DFT results

## Ti–Ge pair (neutral atoms, isolated), lowest electronic state found, relative to the separated-atom limit
scalar-relativistic MP2 results
remark: not checked against measurements
energy relative to the separated atoms at R = 0.6 Å: 658.7 eV
energy relative to the separated atoms at R = 0.7 Å: 391.5 eV
energy relative to the separated atoms at R = 0.8 Å: 247.6 eV
energy relative to the separated atoms at R = 0.9 Å: 158.7 eV
energy relative to the separated atoms at R = 1 Å: 101.6 eV
energy relative to the separated atoms at R = 1.1 Å: 64.77 eV

## hydroxylated α-cristobalite SiO2(101) (single silanols, 4.9 OH/nm²), band of the Si-Cl stretch of Cl bonded to Si (mixed with the skeletal bend at Si bonded to two C, Cl and O; one mode per cell) at the reacting site after the step O-H* + SiMe3Cl → O-SiMe2Cl* + CH4, computational cell 1.6 nm² in area
DFT-PBEsol results
remark: such values missed their lab check in r2SCAN+rVV10; the product may have lower forms
harm. freq.: 440 cm-1

## diamond cubic silicon, Zr at a substitutional site (Zr_Si), neutral, Zr relaxed off-center, defect concentration 1 × 10²⁰ cm⁻³
r2SCAN + T-matrix and Boltzmann transport results
remark: this method missed its lab check
κL (300 K, boundary MFP 20 nm): 11.6 W/mK
κL (300 K, boundary MFP 100 nm): 19.6 W/mK
κL (300 K, boundary MFP 1000 nm): 29.1 W/mK

## wurtzite-type ZnO with calcium substituted on 25% of the cation sites, zero stress, one Zn36Ca12O48 SQS supercell, best unconstrained minimum-energy path found for switching 48 f.u.
HSE06 on r2SCAN+rVV10 geometries results
remark: not checked against measurements
ΔEsw (switching barrier): 41.1 meV per formula unit

## O-vacancy defect in a sandwich of Ru(0001), amorphous HfO2 and Ru(0001), distance to the outermost electrode plane 3.3 Å, interface 1, in am-HfO2, coordination 3 Hf, sheet density 10.5×10¹³ cm⁻²
LAK results
remark: one site in one model; only its sign was checked against measurements
shift in electron barrier height (positive if the EWF increases): -0.40 eV

## near-interface Si dangling bond with two C and one N back-bonds at nitrided SiO₂ on 4H-SiC(11-20), 0.6 Å into the 4H-SiC from interface 1, total charge 0, reaction: Si-H + H′2 → Si-H′ + HH′
HISS + transition-state theory with a kT/h prefactor results
remark: one path at one site in one model; an end point may not be fully relaxed; the path dips below its start; the same calculation in HSE06 missed its lab check
log10 kf (kf in s⁻¹, ZPE-corrected) at 125 °C: -15.9
log10 kf (kf in s⁻¹, ZPE-corrected) at 400 °C: -3.9

## La3Ni2B2N3 (I4/mmm), r2SCAN structure
r2SCAN + Boltzmann transport with a constant mean free path results
remark: this method missed its lab check; so anisotropic that a polycrystal's value can lie far from the mean
low-field Hall coefficient R0 for H ∥ a at T = 295 K: -4.20 ×10⁻¹⁰ m³/C
ordinary part of the weak-field Hall coefficient at 295 K for H//c (RH < 0 if electron-like): -1.36 ×10⁻¹⁰ m³/C
direction-averaged ordinary low-field Hall coefficient RH at 295 K (negative for electrons): -3.25 ×10⁻¹⁰ m³/C

## surface-bound AlH3F on aluminum-terminated RuAl(100)
r2SCAN+rVV10//rev-vdW-DF2 results
remark: the same calculation in rev-vdW-DF2 missed its lab check
ΔEf (vs. Al(s), HF(g), H2(g)): -3.89 eV

## cyclo[CCH(O)CH2CH2CHCH]_ads → cyclo[CCH(O)CH2CHCHCH]_ads + H_ads at the ruthenium (10-11) surface
harmonic transition-state theory on rev-vdW-DF2 results
remark: this method missed its lab check on barriers
200 °C forward rate constant, log10(k/s⁻¹): 11.2
300 °C forward rate constant, log10(k/s⁻¹): 11.6
400 °C forward rate constant, log10(k/s⁻¹): 11.9
lg(k_rev/s⁻¹) at 300 °C, site-normalised, unit coverages: 6.6

## IrAl (Pm-3m), P trapped at a vacancy of Ir, P next to 8 Al and 6 Ir, including the vacancy's formation, P taken from PH3 with release of H2, removed Ir referred to the pure element
PBEsol on rescaled r2SCAN geometries results
remark: not checked against measurements; the real crystal is probably full of vacancies, unlike this ideal one
dissolution energy neglecting zero-point vibrations: 2.96 eV
energy of solution corrected for zero-point vibrations using r2SCAN frequencies: 2.76 eV

## Zn(Me-amd) adsorbed on Ni(111), Me-amd: N,N'-dimethylacetamidinate
optB88-vdW//rev-vdW-DF2 results
remark: the same calculation in rev-vdW-DF2 missed its lab check; some starts fell apart, so it may be short-lived
ΔEf [Zn(s), CH4(g), NH3(g), H2(g) reference]: 2.98 eV

## HN(CH3)2 adsorbed on Al/Ni-terminated NiAl(110)
rev-vdW-DF2 results
ZPE change on adsorption: 0.07 eV
net Bader charge of the adsorbate: -0.09 e
Δφ on adsorption at 0.94 nm² per adsorbate: -1.14 eV
maximum harmonic vibrational wavenumber of the adsorbate: 3266 cm-1

## beta-Si3N4 (P63/m), interstitial Zn
DFT-HSE06 results
remark: a lower state may be missing; the host's gap may be too narrow; this method missed its lab check
(2+/1+) level relative to the valence band maximum: 2.49 eV
(2+/1+) level's depth below the conduction band minimum: 3.28 eV
(1+/0) level relative to the valence band maximum: 3.03 eV
donor ionization energy (1+/0): 2.74 eV
(0/2−) level relative to the valence band maximum: 5.14 eV
(0/2−) level's depth below the conduction band minimum: 0.62 eV

## homogeneous gas-phase protolytic reaction between Zn(CH3)2 and N2H4 producing Zn(NH2NH)(CH3) and CH4
transition-state theory with Eckart tunneling on r2SCAN-D4//ωB97X-D3(BJ) results
remark: the same calculation in ωB97M-V missed its lab check on rates
log₁₀ of the rate coefficient in cm³ molecule⁻¹ s⁻¹ at 100 °C in the high-pressure limit: -24.6
log₁₀ of the rate coefficient in cm³ molecule⁻¹ s⁻¹ at 200 °C in the high-pressure limit: -22.4
log₁₀ of the rate coefficient in cm³ molecule⁻¹ s⁻¹ at 300 °C in the high-pressure limit: -20.8
log₁₀ of the rate coefficient in cm³ molecule⁻¹ s⁻¹ at 400 °C in the high-pressure limit: -19.6

## the gas-phase dissociative electron attachment e⁻ + TaMe4 → TaMe3⁻ + CH3
ωB97M-V//ωB97X-D3(BJ) results
remark: not checked against measurements; a structure keeps a stray imaginary mode; a ground state's spin is unsure
thermodynamic threshold (T = 0 K): 2.84 eV

## reaction HCN(a) → CH(a) + N(a) on PtSi(011), Si termination, b < a < c axis convention
harmonic transition-state theory on optB88-vdW//rev-vdW-DF2 results
remark: the same calculation in rev-vdW-DF2 missed its lab check on barriers; the surface itself rearranges; a much lower path may exist
200 °C forward rate constant, log10(k/s⁻¹): -7.3
300 °C forward rate constant, log10(k/s⁻¹): -3.8
400 °C forward rate constant, log10(k/s⁻¹): -1.3
log10 of the reaction probability per gas-surface collision at 300 °C: -11.0

## 3-layer stack of GaSe in AbbA BccB CbbC stacking, atomic planes listed from the bottom, A/B/C for anions and a/b/c for cations
DFT (LDA) results
remark: not checked against measurements; the LDA lacks long-range dispersion
per-interface interlayer cohesive energy: 8.86 meV/Å²

## gas-phase reaction Al(CH3)ClF → AlCl + CH3F
rev-vdW-DF2//PBE0-D3(BJ) results
remark: not checked against measurements
enthalpy of reaction at 298 K: 320.6 kJ/mol

## pristine surface of amorphous Al2O3, surface Al atom (bonded to 5 O; 0.9 Å below the surface's top heavy atom)
r2SCAN+rVV10 results
remark: one small patch, and a learned potential made the glass
length of the shortest aluminum–oxygen bond: 1.77 Å
d_max(Al–O): 1.97 Å

## Hf0.75Zr0.25O2 in the tetragonal P42/nmc structure with Sc replacing 6.25% of the cations, charge-balanced by vacancies on 1.56% of the O sites, unstressed, disorder represented by a single Hf23Zr7Sc2O63 quasirandom cell
DFT-HSE06 results
remark: not checked against measurements
calculated bandgap energy (counting any defect levels): 5.82 eV

## clean Mo(110) surface, O atom (bonded to H and S) of intact adsorbed MeSO3H, adsorption density 0.89 nm⁻²
r2SCAN ΔSCF on r2SCAN+rVV10 geometries results
remark: its lab check passed, but had no case like this; at best metastable, as a reacted form is lower
O 1s core-level binding energy relative to EF (calibrated against one experimental peak): 533.88 eV

## gas-phase ligand-exchange reaction MoO2Br2 + Si2H6 → MoH(O)2Br + SiH3SiH2Br
ωB97X-D3(BJ) results
molar activation entropy from infinitely separated reactants along the singlet reaction path at 1 bar and 298 K: -160.3 J/(mol K)
ZPE correction to the singlet barrier height measured from the isolated reactants: 3.8 kJ/mol

## polar orthorhombic (Pca21) HfO2 with Si on 6.25% of the cation sites, with the dopants filling adjacent cation planes in turn, normal to the polar phase's c axis, stress-free, Hf30Si2O64 cell
r2SCAN+rVV10 results
density ρ: 10.092 g cm⁻³
effective phonon frequency of the polar modes: 303 cm-1

## polar orthorhombic (Pca21) ZrO2 with Mg on 3.12% of the cation sites and compensating vacancies on 1.56% of the O sites, (111) epitaxial film, biaxial strain of +2%, alloy modelled by one Zr31MgO63 SQS, spatially uniform switching where the spacer layers turn polar and the polar layers turn into spacers
r2SCAN+rVV10 results
remark: not checked against measurements
ΔEsw (switching barrier): 29.0 meV per formula unit
energy of the switched state relative to the initial state, with the dopant sites unchanged: 13.5 meV per formula unit
½ΔP on switching, c-axis component: 43.9 μC/cm²
spontaneous polarization in the film thickness direction: 25.0 μC/cm²